Compound, Case, Method, Remark, "Vertical defect level above the valence band edge of amorphous InGaZn4O7, charge state +2 to +3 [eV]", Franck-Condon relaxation energy in charge state +3 after the vertical transition from +2 [eV], ΔQ (+3/+2) [amu^½ Å]
In_i near the a-Al2O3/a-InGaZn4O7 interface, "4.6 Å into the amorphous Al2O3 from interface 1, bonded to 5 O at charge +3, bonded to 1 Al + 3 O at charge +1", HSE, one site in one model; one charge is only metastable; includes a wider rearrangement of the stack; not converged with the cell's size; this method missed its lab check; includes rebonding, 0.63, 2.94, 21.0